Calculated properties

orthorhombic In [#64] by LDA → DOS within ~0.2 eV of EF 0.251 states/eV per atom, mean carrier speed at the Fermi energy 6.998 10⁵ m/s
InGa2PBi2 [I-4m2] by r²SCAN → DOS within ~0.2 eV of EF 0.075 states/eV per atom